First-principles data

crystal; space group; case; method; remark; result
CaSrTi2O6; Amm2; -2% biaxial strain in the (001) plane; rigid-ion Morse (force field); doubtful; "strain energy per atom 11.01 meV/atom; average in-plane normal stress (+ tensile, − compressive) -7.761 GPa"
α-quartz SiO₂; P3₂21; -3.6% uniaxial strain parallel to [0001]; BKS (force field); -; "strain energy per atom 5.652 meV/atom; uniaxial stress (tension positive) -3.981 GPa"
ordered Mg₀.₂₅Cd₀.₂₅Zn₀.₅O; Pmm2; (100) in-plane biaxial strain of -2%; MACE-MPA-0 (machine-learned potential); -; "strain energy per atom 5.977 meV/atom; average in-plane normal stress (+ tensile, − compressive) -3.563 GPa"
PtS; P4₂/mmc; ε_biax = +2% in the (001) plane, all other strains zero; GFN1-xTB (tight binding); doubtful: it relaxed to a cell whose proportions differ from the given one's by over 8%; "strain energy per atom 10.57 meV/atom; average in-plane normal stress (+ tensile, − compressive) 4.332 GPa"
rock-salt NiO; -; ε_biax = -3% in the (110) plane, all other strains zero; rigid-ion Morse (force field); -; "strain energy per atom 26.45 meV/atom; average in-plane normal stress (+ tensile, − compressive) -16.65 GPa"
YSc₃AlN₅; Cm; (010) in-plane biaxial strain of -1%; DFT-PBEsol; -; "strain energy per atom 3.310 meV/atom; average in-plane normal stress (+ tensile, − compressive) -4.444 GPa"
SnSi4C5; I-4m2; +3.38% shear strain between [110] and [001]; MACE-MPA-0+D3(BJ) (machine-learned potential); -; "strain energy per atom 6.644 meV/atom; τ_shear 5.572 GPa"
Cd4Hg2SSe5; P3m1; +0.8% biaxial strain in the (11-20) plane; Stillinger-Weber (force field); -; "strain energy per atom 1.148 meV/atom; average in-plane normal stress (+ tensile, − compressive) 0.824 GPa"
Ca₂CrO₄; I4/mmm; (001) in-plane biaxial strain of +3%; MACE-MPA-0 (machine-learned potential); -; "strain energy per atom 13.01 meV/atom; average in-plane normal stress (+ tensile, − compressive) 5.377 GPa"
ordered ScAl₀.₅Ga₀.₅O₃; R3; ε_biax = +3.6% in the (0001) plane, all other strains zero; PET-OMAD-S (machine-learned potential); -; "strain energy per atom 39.02 meV/atom; average in-plane normal stress (+ tensile, − compressive) 15.74 GPa"
LuSc2N3; Immm; +1.6% uniaxial strain along [001]; WC; -; "strain energy per atom 3.561 meV/atom; uniaxial stress (tension positive) 5.887 GPa"
BiSbSe₂I₂; Pmn2₁; (010) in-plane biaxial strain of -2.25%; PBE+D3(BJ); -; "strain energy per atom 5.521 meV/atom; average in-plane normal stress (+ tensile, − compressive) -1.328 GPa"
cuprite (Cu₂O); -; ε_biax = +2.4% in the (111) plane, all other strains zero; rigid-ion Morse (force field); -; "strain energy per atom 10.22 meV/atom; average in-plane normal stress (+ tensile, − compressive) 4.946 GPa"
BiSbSeTe₂; R3m; (0001) in-plane biaxial strain of +3.6%; PBEsol+D3(BJ); -; "strain energy per atom 16.74 meV/atom; average in-plane normal stress (+ tensile, − compressive) 2.438 GPa"
Sc₄Ir₇Co; C2/m; uniaxial [001] strain of +2.4%, laterally clamped; MACE-MPA-0 (machine-learned potential); -; "strain energy per atom 8.905 meV/atom; uniaxial stress (tension positive) 7.021 GPa"
hexagonal ZnS; -; (0001) in-plane biaxial strain of +2%; DFT-PBE; -; "strain energy per atom 6.485 meV/atom; average in-plane normal stress (+ tensile, − compressive) 2.677 GPa"